First-principles data

(11-20) InAl2P2As surface [P3m1], 4.0 Å thick
functional: HSE06@PBE
calculated smallest direct gap: 2.851 eV